Simulation summary

formula, symmetry, case, method, calculated band gap [eV]
Ca2CdO3(10-10) surface, P-3m1, 8.8 Å thick film, PBEsol, 0.91